- bcc W Σ5 (310)[001] symmetrical tilt grain boundary with Si impurity, replacing tungsten 1.2 Å from the grain-boundary plane, one solute atom for every 0.79 nm²: r2SCAN (remark: this method missed its lab check) segregation energy from a substitutional site in bulk W (negative if bound) -1.06 eV